First-principles data

MACE-MPA-0 (machine-learned potential) predicts that Al3P2As (Cm, no. 8) has a bulk modulus of 88 GPa.
PBE predicts that Ti4P2IBr (P-6m2) (1 + 1 superlattice) has a second-order elastic constant C33 of 170.2 GPa, a second-order elastic constant C44 of 68.37 GPa, a VRH Poisson's ratio of 0.235, a polycrystalline longitudinal sound velocity of 5.455 km s⁻¹, a polycrystalline shear wave velocity of 3.212 km s⁻¹ and an elastic Debye temperature θD of 402.2 K.
PBE gives TiNbTa2Si8 (C222) (2 + 2 superlattice) an enthalpy of formation of -0.50 eV atom⁻¹.
r²SCAN+D3(BJ) gives a sheet of indium monotelluride (InTe) (untwisted bilayer, Te facing a hollow of the other layer) an electron affinity χ of 3.86 eV.
PET-OMAD-S (machine-learned potential) gives NbSiC2 (P63mc) a shear modulus (VRH average) of 75.96 GPa, a Hill-averaged Young's modulus of 201.3 GPa, a second-order elastic constant C11 of 324.0 GPa, a second-order elastic constant C12 of 99.31 GPa, a second-order elastic constant C13 of 138.3 GPa and a second-order elastic constant C33 of 331.5 GPa.
LDA gives Mn3Fe3SnGe (P-6m2, no. 187) (periodic 1/1 multilayer) (remark: doubtful: it includes the strain energy of another functional's geometry) an enthalpy of formation of 0.10 eV atom⁻¹.
PBE+D3(BJ) gives MoWS2Te2 (P3m1, no. 156) (periodic 1/1 multilayer) a calculated energy gap of 0.41 eV.
MACE-MPA-0 (machine-learned potential) predicts that Mn2SbAs (P-6m2, no. 187) (periodic 1/1 multilayer) has a volume of 18.2 Å^3/atom.